First-principles data

r2SCAN+U predicts that spinel Ni2GeO4 has a frequency-pressure slope of the highest phonon mode of 4.9 cm-1/GPa, a −d ln ω_max/d ln V of 1.35, a lowest mode gamma of vibrations at 50 cm-1 or higher of 0.14 and a bulk modulus of 208 GPa. Experimentally, it has a bulk modulus of 203 GPa.
r2SCAN meta-GGA predicts that θ-Ni2Si has a frequency-pressure slope of the highest phonon mode of 3.0 cm-1/GPa, a −d ln ω_max/d ln V of 1.62, a lowest mode gamma of vibrations at 50 cm-1 or higher of -0.7 and a bulk modulus of 225 GPa. Experiment gives Ni2Si (orthorhombic Pbnm, Pnma) a bulk modulus of 147 GPa (x-ray diffraction).
r2SCAN meta-GGA gives PbS2 in I4/mcm a frequency-pressure slope of the highest phonon mode of 5.0 cm-1/GPa, a −d ln ω_max/d ln V of 0.58, a lowest mode gamma of vibrations at 50 cm-1 or higher of 0.54 and a bulk modulus of 57 GPa.
r2SCAN meta-GGA predicts that M'-GdTaO4 has a frequency-pressure slope of the highest phonon mode of 3.4 cm-1/GPa, a −d ln ω_max/d ln V of 0.65, a lowest mode gamma of vibrations at 50 cm-1 or higher of -1.8 and a bulk modulus of 154 GPa.
r2SCAN meta-GGA predicts that Ba2NbN3 in C2/c has a frequency-pressure slope of the highest phonon mode of 3.8 cm-1/GPa, a −d ln ω_max/d ln V of 0.28, a lowest mode gamma of vibrations at 50 cm-1 or higher of 0.06 and a bulk modulus of 66 GPa.
r2SCAN+U gives orthorhombic CaMoO3 a frequency-pressure slope of the highest phonon mode of 4.6 cm-1/GPa, a −d ln ω_max/d ln V of 1.05, a lowest mode gamma of vibrations at 50 cm-1 or higher of 0.34 and a bulk modulus of 177 GPa.
r2SCAN meta-GGA predicts that B2 RuGa in Pm-3m has a frequency-pressure slope of the highest phonon mode of 2.4 cm-1/GPa, a −d ln ω_max/d ln V of 2.46, a lowest mode gamma of vibrations at 50 cm-1 or higher of 2.46 and a bulk modulus of 226 GPa.
r2SCAN meta-GGA gives ordered LiTa0.25Nb0.75O3 in R3 a frequency-pressure slope of the highest phonon mode of 3.0 cm-1/GPa, a −d ln ω_max/d ln V of 0.41, a lowest mode gamma of vibrations at 50 cm-1 or higher of 0.18 and a bulk modulus of 120 GPa.
r2SCAN meta-GGA predicts that Na5Sn2 in R-3m has a frequency-pressure slope of the highest phonon mode of 9.2 cm-1/GPa, a −d ln ω_max/d ln V of 1.05, a lowest mode gamma of vibrations at 50 cm-1 or higher of 1.0 and a bulk modulus of 21 GPa.
r2SCAN+rVV10 gives CsGdSiS4 in P2_12_12_1 a frequency-pressure slope of the highest phonon mode of 8.5 cm-1/GPa, a −d ln ω_max/d ln V of 0.40, a lowest mode gamma of vibrations at 50 cm-1 or higher of 0.18 and a bulk modulus of 27 GPa.
r2SCAN+rVV10 gives BiSbTe3 in P21/m a frequency-pressure slope of the highest phonon mode of 4.2 cm-1/GPa, a −d ln ω_max/d ln V of 0.70, a lowest mode gamma of vibrations at 50 cm-1 or higher of 0.1 and a bulk modulus of 26 GPa.
r2SCAN meta-GGA gives GdBiO4 in C2/c a frequency-pressure slope of the highest phonon mode of 4.8 cm-1/GPa, a −d ln ω_max/d ln V of 1.02, a lowest mode gamma of vibrations at 50 cm-1 or higher of -0.7 and a bulk modulus of 135 GPa.
r2SCAN meta-GGA predicts that ThRhGa in P-62m has a frequency-pressure slope of the highest phonon mode of 3.5 cm-1/GPa, a −d ln ω_max/d ln V of 2.06, a lowest mode gamma of vibrations at 50 cm-1 or higher of 1.3 and a bulk modulus of 125 GPa.
r2SCAN meta-GGA predicts that B2 HfRu has a frequency-pressure slope of the highest phonon mode of 1.8 cm-1/GPa, a −d ln ω_max/d ln V of 2.20, a lowest mode gamma of vibrations at 50 cm-1 or higher of 2.2 and a bulk modulus of 210 GPa.
r2SCAN meta-GGA predicts that TaVO5 in Pnma has a frequency-pressure slope of the highest phonon mode of 9.3 cm-1/GPa, a −d ln ω_max/d ln V of 1.08 and a bulk modulus of 124 GPa.
r2SCAN meta-GGA predicts that Fe2MnAl in I4mm has a frequency-pressure slope of the highest phonon mode of 4.5 cm-1/GPa, a −d ln ω_max/d ln V of 1.43, a lowest mode gamma of vibrations at 50 cm-1 or higher of 1.43 and a bulk modulus of 114 GPa.
r2SCAN+U predicts that ScVO3 in Pnma has a frequency-pressure slope of the highest phonon mode of 2.3 cm-1/GPa, a −d ln ω_max/d ln V of 0.65 and a bulk modulus of 195 GPa.
r2SCAN meta-GGA gives Ba3Al2Ge2 in Immm a frequency-pressure slope of the highest phonon mode of 9.8 cm-1/GPa, a −d ln ω_max/d ln V of 0.98, a lowest mode gamma of vibrations at 50 cm-1 or higher of 0.2 and a bulk modulus of 36 GPa.
r2SCAN meta-GGA gives V3CAs in Cmcm a frequency-pressure slope of the highest phonon mode of 2.9 cm-1/GPa, a −d ln ω_max/d ln V of 0.73, a lowest mode gamma of vibrations at 50 cm-1 or higher of 0.4 and a bulk modulus of 194 GPa.
r2SCAN meta-GGA gives CaPtSb in Pnma a frequency-pressure slope of the highest phonon mode of 4.7 cm-1/GPa, a −d ln ω_max/d ln V of 1.97, a lowest mode gamma of vibrations at 50 cm-1 or higher of 0.9 and a bulk modulus of 89 GPa.
r2SCAN meta-GGA predicts that ZrFe6Ge6 in P6/mmm has a frequency-pressure slope of the highest phonon mode of 5.1 cm-1/GPa, a −d ln ω_max/d ln V of 2.27, a lowest mode gamma of vibrations at 50 cm-1 or higher of 0.67 and a bulk modulus of 143 GPa.
r2SCAN meta-GGA gives Sr2AlO4 in I4/mmm a frequency-pressure slope of the highest phonon mode of 11.1 cm-1/GPa, a −d ln ω_max/d ln V of 2.23, a lowest mode gamma of vibrations at 50 cm-1 or higher of 0.33 and a bulk modulus of 124 GPa.
r2SCAN+rVV10 gives Ga2(SO4)(TeO3)(OH)2 in P21/m a frequency-pressure slope of the highest phonon mode of 3.6 cm-1/GPa, a −d ln ω_max/d ln V of 0.05, a lowest mode gamma of vibrations at 50 cm-1 or higher of -0.42 and a bulk modulus of 52 GPa.
r2SCAN meta-GGA gives CaPdIn in Pnma a frequency-pressure slope of the highest phonon mode of 4.8 cm-1/GPa, a −d ln ω_max/d ln V of 1.71, a lowest mode gamma of vibrations at 50 cm-1 or higher of 0.8 and a bulk modulus of 67 GPa.
r2SCAN+U gives BaVOF4 in Fdd2 a frequency-pressure slope of the highest phonon mode of 4.3 cm-1/GPa, a −d ln ω_max/d ln V of 0.23, a lowest mode gamma of vibrations at 50 cm-1 or higher of -2.3 and a bulk modulus of 53 GPa.
r2SCAN+rVV10 predicts that Mn2Ga2S5 in P-3m1 has a frequency-pressure slope of the highest phonon mode of 5.0 cm-1/GPa, a −d ln ω_max/d ln V of 0.49, a lowest mode gamma of vibrations at 50 cm-1 or higher of -0.9 and a bulk modulus of 44 GPa.
r2SCAN meta-GGA predicts that Y4ZrN5 in I4/m has a frequency-pressure slope of the highest phonon mode of 3.6 cm-1/GPa, a −d ln ω_max/d ln V of 1.32, a lowest mode gamma of vibrations at 50 cm-1 or higher of 1.17 and a bulk modulus of 186 GPa.
r2SCAN+rVV10 gives Eu2PI in R-3m a frequency-pressure slope of the highest phonon mode of 6.0 cm-1/GPa, a −d ln ω_max/d ln V of 0.93, a lowest mode gamma of vibrations at 50 cm-1 or higher of 0.9 and a bulk modulus of 35 GPa.
r2SCAN+U predicts that CuNiF6 in R-3 has a frequency-pressure slope of the highest phonon mode of 2.7 cm-1/GPa, a −d ln ω_max/d ln V of 0.19, a lowest mode gamma of vibrations at 50 cm-1 or higher of -0.01 and a bulk modulus of 41 GPa.
r2SCAN meta-GGA predicts that SrIr2B2 in Fddd has a frequency-pressure slope of the highest phonon mode of 7.4 cm-1/GPa, a −d ln ω_max/d ln V of 1.66, a lowest mode gamma of vibrations at 50 cm-1 or higher of 0.58 and a bulk modulus of 177 GPa.
r2SCAN meta-GGA gives CaCo2As2 in I4/mmm a frequency-pressure slope of the highest phonon mode of 4.0 cm-1/GPa, a −d ln ω_max/d ln V of 1.29, a lowest mode gamma of vibrations at 50 cm-1 or higher of 1.2 and a bulk modulus of 90 GPa.
r2SCAN meta-GGA gives M'-YTaO4 in P2/c a frequency-pressure slope of the highest phonon mode of 3.2 cm-1/GPa, a −d ln ω_max/d ln V of 0.59, a lowest mode gamma of vibrations at 50 cm-1 or higher of -0.72 and a bulk modulus of 150 GPa.